Simulation summary

| crystal | system | functional | remark | mean net atomic charge (Bader) before modification, surface Si that gains 1 added Cl neighbours [e] | ⟨q_Bader⟩ after modification, surface Si coordinated by 1 added Cl [e] | mean d(Si–C) of intact back bonds, pre-modification, surface Si receiving 1 added Cl [Å] | mean d(Si–C) of intact back bonds, post-modification, surface Si with 1 added Cl [Å] |
|---|---|---|---|---|---|---|---|
| 4H-SiC(0001) with a full H monolayer on the surface Si atoms, after 12.2 nm⁻² of the H have been replaced by Cl | surface unit cell of 0.98 nm² | r2SCAN+rVV10 | a rebuilt layer, which a real surface needn't reach; on the hexagonally stacked one of this polytype's two terraces | 2.87 | 2.93 | 1.879 | 1.880 |